DFT results

AM05 run on Li2ZnTiH8 [P-1], at 15 GPa finished: calculated band gap = 0.00 eV
DFT (PBEsol) run on ordered In0.75Ga0.25As0.25Sb0.75 [Amm2, No. 38] finished: volume = 31.5 Å³ per atom